Computed values

1. Ba6Zn6Ge3SnSi2 [P-62m]: BLYP (remark: doubtful: it includes the strain energy of another functional's geometry) mixing enthalpy with respect to P-6m2 Ba2Zn2GeSn and P-6m2 Ba2Zn2GeSi -2.986 meV atom⁻¹